Calculated properties

Within r2SCAN, LaCeN2 (R-3m) is found to have a formation energy of -1.62 eV/atom. Within r2SCAN, Ag7Al (Fm-3m, no. 225) is found to have a formation energy of -0.02 eV/atom.